First-principles data

PBEsol ΔSCF on r²SCAN+rVV10 geometries predicts that a Hf atom (in C4H13HfN2; bonded to H and 2 N, and to 2 O of the surface) of the adsorbed product of the step O-Hf(NMe2)3* → O-HfH(NMe2)2* + MeN=CH2 (earlier: Hf(NMe2)4 binds at O-H and loses NMe2 as HNMe2) on hydroxylated monoclinic HfO2(-111), with 2.3 terminal OH and 2.3 bridging OH per nm² (coverage 0.76 per nm²) (remark: its lab check passed, but had no case like this; its calibration, in a metal, may not carry over; the product may have lower forms; less sure for a transition metal in a compound) has an EB(Hf 4f7/2) (adsorbate-free surface E_vac = 0, calibrated to one experimental line) of 20.26 eV.

HSE06 ΔSCF on r²SCAN+rVV10 geometries gives a Hf atom (in C6H17HfN2Se; bonded to 2 N and Se, and to 2 O of the surface) of the adsorbed product of the step O-Hf(NEtMe)3* + H2Se → O-Hf(NEtMe)2(SeH)* + HNEtMe (earlier: Hf(NEtMe)4 binds at O-H and loses NEtMe as HNEtMe) on (101) face of alpha-cristobalite SiO2 carrying 4.9 hydroxyls per square nanometre as single silanols (adsorbed at an areal density of 0.61/nm²) (remark: its lab check passed, but had no case like this; its calibration, in a metal, may not carry over; the product may have lower forms; less sure for a transition metal in a compound) an EB(Hf 4f7/2) (adsorbate-free surface E_vac = 0, calibrated to one experimental line) of 21.02 eV.